BN (F-43m), Zn on the B site, total magnetization (μB): 2 for q = +1, 1 for q = 0 by HSE06 (remark: such values missed their lab check) -> emission width at 0 K (electron capture at charge +1) 0.47 eV